Calculated properties

Pt2Mo-type Ni₂V by RPBE + Boltzmann transport (remark: the same calculation in r2SCAN missed its lab check) → electrical resistivity due to phonon scattering at 373 K, current along a 14.4 uOhm cm, ρph along the b axis at 373 K 19.1 uOhm cm, electrical resistivity due to phonon scattering at 373 K, current along c 59.1 uOhm cm, average electrical resistivity over crystal directions at 373 K, phonon scattering only 21.6 uOhm cm
amorphous SiO₂ surface bearing 4.1 OH groups per nm², reaction O-H* + HfCp2Cl2 → O-Hf(C5H5)2Cl* + HCl (HfCp2Cl2 = dichlorobis(cyclopentadienyl)hafnium) at a full inhibitor layer of bis(dimethylamino)dimethylsilane (bound by SiMe2(NMe2)2 + H* → SiC4H12N* + C2H7N; 2.1 per nm²), 1.45 nm² cell, gas at 10 Pa by transition-state theory on ωB97M-V//r2SCAN+rVV10 (remark: not checked against measurements; an unconfirmed saddle; one patch of a glass that a learned potential made; the slab has a lower form; with estimated vibrations) → Arrhenius Ea of the reaction from the adsorbed state at 250 °C 1.49 eV, log10 of the rate constant from the adsorbed state in s⁻¹ at 250 °C -3.7, log10 of the rate constant of the reverse reaction in s⁻¹ at 250 °C 11.2, log10 of the reaction probability per surface collision at 250 °C -12.9
gaseous AlH2(SH), name: dihydrido(sulfanyl)aluminium by ωB97M-V without VV10//ωB97X-D3(BJ) (remark: not checked against measurements) → static isotropic electronic polarizability α_iso 7.70 Å^3
reaction Ru(acac)2(CO)2* → Ru(acac)(CO)2* + acac* on Ru(0001) precovered with 1.9 acac per nm², 1.59 nm² cell, acac: acetylacetonate by harmonic transition-state theory on r2SCAN+rVV10//rev-vdW-DF2 (remark: the same calculation in rev-vdW-DF2 missed its lab check on clean surfaces' barriers; a lower path may have been missed; any barrier to entering the layer is left out; DFT didn't follow the whole path; may be too fast, as any rise to the separated fragments isn't counted) → log10 of the reactive sticking probability at 300 °C, assuming no blocking by the layer 0.0